BCl3 adsorbate on the (0001) surface of α-quartz SiO2 with a geminal silanol coverage of 9.7 per nm², molecular adsorption, coverage 0.70 nm⁻² by HSE06-D3//r2SCAN+rVV10 (remark: the same calculation in r2SCAN+rVV10 missed its lab check) => adsorption energy (negative if bound) -0.71 eV